Task: estimate the r2SCAN result for Cl on the O site in monoclinic O₂Zr in P2₁/c.
Answer: metastable (2+/+) double donor level above the valence band -0.22 eV

Task: estimate the r2SCAN result for the (001) surface of 6-MnP4 in P-1 (ending in P over P and Mn, from the bulk band edges).
Answer: electron affinity (EA) 4.68 eV

Q: What does r2SCAN with HSE06 band edges give for interstitial Ti in palladium titanium oxide PdTiO₄ in I4₁md (remark: further charges may be stable)?
A: The ZPL energy for hole capture by the +2 charge state is 1.32 eV, the lattice relaxation energy for hole capture by the +2 charge state is 0.48 eV, the average phonon energy for hole capture in charge state +2 is 40 meV, the lower bound on the HR factor for hole capture at charge +2 is 11.8, the crossing-point barrier for nonradiative multiphonon hole capture by the center in charge state +2 is 0.37 eV and the peak photon energy emitted if hole capture by the +2 charge state is radiative is 0.84 eV.

Q: What does r2SCAN+rVV10 give for the (11̄1) face of sodium phosphide NaP₁₅ in P1̄ (top layer 3 P, then 3 P and 3 P)?
A: The surface formation energy is 0.18 J/m^2.

Task: estimate the r2SCAN result for the (001) face of niobium tungsten molybdenum boride NbWMo₂B₄ in Amm2 (top layer 2 B, then NbW).
Answer: vacuum work function 4.52 eV

Task: estimate the PBE0 result for a pair made of N on the O site and Mg on the Sc site in C-type O₃Sc₂ (remark: Mg_Sc–N_O(+4) can rearrange into a lower defect; the host may rearrange around Mg_Sc–N_O(+4)).
Answer: pair binding energy (positive means attraction) for Mg_Sc (q = 0) + N_O (q = +4) -> (Mg_Sc–N_O) (q = +4) 1.53 eV

Q: What does PBE0 give for a pair made of a Hf vacancy defect and Ta on the Hf site in hafnium zirconium oxide HfZrO₄ in Pc (an ordered alloy)?
A: The (-/3-) transition level above the valence band is 2.16 eV.

Task: estimate the r2SCAN result for a random alloy of Ta5Si1.5Ga1.5 in I4/mcm.
Answer: atomic volume 16.2 Å^3/atom

Q: What does r2SCAN give for the (100) face of AsSiTa in P4/nmm (top layer half a plane of AsSiTa, then AsSiTa)?
A: The outward shift δz of outer Si atoms with respect to mid-slab is -0.04 angstrom, the outward shift δz of outer Ta atoms with respect to mid-slab is -0.27 angstrom and the outward shift δz of outer As atoms with respect to mid-slab is -0.08 angstrom.

Q: What does r2SCAN give for the (001) face of Sr₃Zn₃In intermetallic in Cmcm (top layer half a plane of SrZn, then Sr)?
A: The outward shift δz of outer Zn atoms with respect to mid-slab is -0.32 angstrom and the outward shift δz of outer Sr atoms with respect to mid-slab is -0.02 angstrom.

Task: estimate the HSE06 result for a random alloy of CuAlS₁.₇₈₆Se₀.₂₁₄ in I4̄2d.
Answer: calculated VBM–CBM gap 3.03 eV

Task: estimate the r2SCAN result for the (001) surface of EuPdIn2 in Cmcm (ending in In over EuPd).
Answer: surface formation energy 1.08 J/m^2

Q: What does r2SCAN+rVV10 give for the (201̄) face of AsBi₂S₂ in C2/m (top layer Bi, then S, from the bulk band edges)?
A: The electron affinity (EA) is 3.70 eV.

Q: What does r2SCAN+rVV10 give for CaGe₃S₄ in Pm?
A: The atomic volume is 20.6 Å^3/atom.

Q: What does DD-RSH-CAM give for C on the O site in MgO₆P₂ in C2/c (site 8f at 0.08 0.11 0.15)?
A: The (-/2-) double acceptor level above the valence band is 7.85 eV and the (-/2-) double acceptor level below the conduction band is 2.84 eV.

Task: estimate the r2SCAN result for the strontium niobium oxide SrNb₈O₁₄ in Pbam.
Answer: shortest Nb–O distance 1.94 angstrom and shortest Sr–O distance 2.69 angstrom

When Ni (Fm-3m) is measured, the activation energy of diffusion is 2.89 eV (for Ag, at 0.75-0.98 of melting point).
Q: What does r2SCAN give for the Ag–vacancy pair moving on the Ni sublattice in fcc Ni?
A: The 3D migration energy barrier E_m is 1.28 eV, the highest saddle-point energy for solute jumps is 0.82 eV, the diffusional activation energy is 2.54 eV, the vacancy formation energy E_f is 1.52 eV and the solute-vacancy binding energy (positive = attractive) is 0.26 eV.

Q: What does HSE06 give for the (311) surface of ZnAl2S4 in Fd-3m (ending in half a plane of Al over 3 S, from the bulk band edges)?
A: The ionisation energy is 7.22 eV.

Task: estimate the r2SCAN result for a random alloy of Cu2ZnSn0.75Ge0.25S4 in I-4.
Answer: atomic volume 19.5 Å^3/atom

Task: estimate the r2SCAN result for the (010) face of ivsite (HNa₃O₈S₂) (top layer half a plane of Na, then O, from the bulk band edges).
Answer: electron affinity (EA) -0.72 eV

Task: estimate the HSE06 result for antisite Al on the Te sublattice in lithium aluminum telluride LiAlTe₂ in I4̄2d (remark: further charges may be stable).
Answer: (-/2-) double acceptor level above the valence band 2.89 eV and (-/2-) double acceptor level below the conduction band 0.19 eV

Task: estimate the r2SCAN with HSE06 band edges result for Ti on Ta's site in KNaNdTaO5 in P4/nmm.
Answer: photoluminescence linewidth at 300 K for recombination of a conduction-band electron with the defect in charge state 0 0.74 eV

Q: What does r2SCAN give for the (110) surface of ullmannite-type IrSbSe in P213 (ending in Se over Ir2SbSe)?
A: The occupied surface-state energy relative to the VBM is 0.42 eV, the depth of empty surface states below the conduction band minimum is 0.89 eV and the mean tensile surface stress (τ_11 + τ_22)/2 is 0.6 N/m.

Task: estimate the r2SCAN with HSE06 band edges result for As on the Sb site in PtSbSi in Pbca (in the growth that favours it most).
Answer: charge-state 0 formation energy (E_F at the VB maximum) 0.22 eV